With rev-vdW-DF2, we obtain for a single Si adatom on monolayer 1T-SnS2 (remark: not checked against measurements) an Eb of the adatom relative to the free atom (negative = bound) of -3.254 eV.
With GGA-PBEsol, we obtain for a single W adatom on Cu(111) with Al in a quarter of its top layer (remark: the same calculation in r2SCAN+rVV10 missed its lab check on metal adatoms; functionals disagree on its spin; the added element's arrangement is assumed) an Eb of the adatom relative to the free atom (negative = bound) of -3.994 eV.
Calculations on an isolated Hf adatom on W(100) with r2SCAN+rVV10 (remark: this method missed its lab check on metal adatoms; the program warned about an electronic state; the slab's magnetism may be an artefact) yield an Eb of the adatom relative to the free atom (negative = bound) of -7.181 eV.
With RPBE, we obtain for an isolated C adatom on Mo(211) (remark: not checked against measurements) an Eb of the adatom relative to the free atom (negative = bound) of -7.130 eV.
Calculations on the Cr adatom on single-layer 1T-HfS2 with HSE06+D3(BJ)//r2SCAN+rVV10 (remark: the same calculation in r2SCAN+rVV10 missed its lab check on metal adatoms; the program warned about an electronic state; may depend on the cell and k-mesh) yield an Eb of the adatom relative to the free atom (negative = bound) of -2.315 eV.
With GGA-PBEsol, we obtain for a single Ge adatom on Al(110) (remark: not checked against measurements) an Eb of the adatom relative to the free atom (negative = bound) of -4.799 eV.